First-principles data

Formula	Space group	System	Functional	Remark	Result
gaseous GeMe3F	-	name: fluorotrimethylgermane	ωB97M-V without VV10//ωB97X-D3(BJ)	-	μ 2.70 D
the gas-phase dissociative electron attachment e⁻ + TiMeF → TiF⁻ + CH3	-	-	ωB97M-V//ωB97X-D3(BJ)	not checked against measurements	thermodynamic energy threshold E_thr at 0 K 1.79 eV
gaseous tris(dimethylamido)(isopropyl)tin (Sn(iPr)(NMe2)3)	-	C atom (bonded to 3 H and N; one of 6 alike), in the isolated-molecule limit	HSE06 ΔSCF on r2SCAN+rVV10 geometries	-	carbon 1s ionisation energy referred to the vacuum level and calibrated against one measured line 290.81 eV; ΔBE(C 1s) vs. gas-phase CH4 (reference C bonded to 4 H) -0.03 eV
α-Al2O3	R-3c	P on O's site, charge +1	DFT-r2SCAN	such values missed their lab check	O 1s XPS binding energy shift from the pristine host (initial-state approximation, one atom 4.2 Å away from the defect center) 0.60 eV; O 1s XPS binding energy shift from the pristine host (initial-state approximation, one atom 4.3 Å away from the defect center) 0.65 eV; O 1s XPS binding energy shift from the pristine host (initial-state approximation, one atom 4.6 Å away from the defect center) 0.62 eV